DFT results

C15 NbCr2 (Fd-3m, cubic) was studied in HSE06, where its computed energy gap equals 0.00 eV. The (0001) surface plane of Ga4 Ir2 Sc1 (R-3m, rhombohedral) (film thickness 20.7 Å) was studied in HSE06, where its E_vac − E_F equals 3.97 eV. The (100) surface plane of Ta1 Zn8 (I4/mmm, tetragonal) (film thickness 12.3 Å) was studied in r²SCAN, where its E_vac − E_F equals 4.27 eV. Within HSE06, a (10-10) film of Au5Al (about 13 Å thick ({11-20} on the underlying hexagonal axes), with Cu for the outermost Au) is found to have an electronic density of states near the Fermi level (within about 0.2 eV) of 0.308 states/eV per atom. The (100) surface plane of Al1 La1 Mg1 Pd2 (P4/nmm, tetragonal) (film thickness 12.8 Å) was studied in HISS (remark: doubtful: it includes the strain energy of another functional's geometry), where its surface formation energy equals 1.05 J/m². As4 Ga1 In6 P3 (R3m, rhombohedral) was studied in PBEsol, where its c33 equals 116.8 GPa, its c44 equals 26.39 GPa, its ν_VRH equals 0.290 and its theoretical Vickers hardness (H_v, empirical model) equals 4.524 GPa. Within r²SCAN, the (100) surface plane of Ba2 P1 Sb2 Sc2 (I4/mmm, tetragonal) (film thickness 4.9 Å) is found to have an electronic density of states near the Fermi level (within about 0.2 eV) of 1.059 states/eV per atom. Within PBEsol, a neutral Au antisite on the Ag site (Au_Ag) (site 1 of 3) in Ag3 Au4 Bi1 (Pmma, orthorhombic) (32-atom supercell, elemental reference states) is found to have a defect formation enthalpy ΔH_f of 0.09 eV. A C-on-N substitution (C_N) in La1 N2 Zr1 (R-3m, rhombohedral) (substituted fraction x = 1/14) was studied in r²SCAN, where its electronic density of states near the Fermi level (within about 0.4 eV) equals 0.262 states/eV per atom. A neutral Ti antisite on the Ta site (Ti_Ta) (next to 5 Si, 4 Ta and 6 Ti) in Si6 Ta5 Ti5 (Amm2, orthorhombic) (32 atoms per supercell) was studied in vdW-DF3-opt1, where its electronic density of states near the Fermi level (within about 0.4 eV) equals 0.745 states/eV per atom. A neutral vacancy on the Mn sublattice (V_Mn) (site 1 of 3) in Cr1 Mn4 O8 (C2/m, monoclinic) (26 atoms per supercell) was studied in PBEsol (remark: not the ground state), where its electronic density of states near the Fermi level (within about 0.4 eV) equals 0.374 states/eV per atom, its spin polarisation in the vicinity of the Fermi level equals 31.67 %, its net spin magnetisation per cell equals 27.85 μ_B and its largest local spin magnetic moment μ_spin equals 3.955 μ_B. The (100) surface plane of Ag1 S2 Sb1 (Pnma, orthorhombic) (film thickness 6.2 Å) was studied in HISS, where its computed energy gap equals 1.13 eV. Measurements on bulk Ag1 S2 Sb1 (phase not stated) find a band gap of 1.73 eV.